Simulation summary

We ran ωB97M-V//r2SCAN+rVV10 on the reaction LaBr2* + Cl* + HBr(g) → LaBr3* + HCl(g) at a top La atom (originally bonded to 8 Cl) on (10-10) surface of LaCl3 (1.96 nm² surface cell) (remark: not checked against measurements) and found that its energy change on ligand uptake is -0.03 eV.